Computed values

1. Ni$_{3}$TiH (space group Pm$\bar{3}$m): r²SCAN density 7.72 g/cm³, energy above competing phases 156 meV/atom, cohesive energy 4.41 eV/atom, states at Fermi level 1.20 per eV per atom